crystal  system  method  nearest-neighbor distance from the molecule's Hf to inhibitor F [Å]  vertical position of the precursor's Hf atom relative to the topmost non-hydrogen atom of the unperturbed layer, positive above [Å]  net Bader charge on the adsorbed molecule [e]
bare Ru(0001)  tetrakis(dimethylamido)hafnium adsorbed on a full inhibitor layer of hexafluoroacetylacetone (enol) (bound by Hhfac → C5HO2F6* + ½ H2; 2.5 per nm²), 1.57 nm² cell  r²SCAN+rVV10  3.36  1.9  0.35